Simulation summary

At the HSE level, Cu$_{2}$Al$_{3}$ (P-3m1) (+2% strain along [11-20], no Poisson relaxation) shows a lowest optical phonon at the zone centre (negative if imaginary) of 108.9 cm⁻¹.
At the AM05 level, antiperovskite Sr$_{3}$PbO (Pm-3m) (-2% (110) biaxial strain) shows a lowest optical phonon at the zone centre (negative if imaginary) of 67.98 cm⁻¹.
According to r²SCAN, RbNaMgO$_{2}$ (C2/c) (20 GPa) has a lowest optical phonon at the zone centre (negative if imaginary) of 81.52 cm⁻¹, a mean electronic relative permittivity of 2.899 and a long-wavelength refractive index (mean over directions) of 1.702.
At the r²SCAN level, CuInTe2 (I-42d) (-3% uniaxial strain along [100]) shows a lowest optical phonon at the zone centre (negative if imaginary) of 50.57 cm⁻¹.